Computed values

According to DFT-PBEsol, NbCoNiAl in F-43m has an elastic-constant Debye temperature TD of 362.1 K.
According to hybrid DFT (HSE06), CaLaPdZn2 in Imm2, no. 44 has an elastic-constant Debye temperature TD of 210.8 K.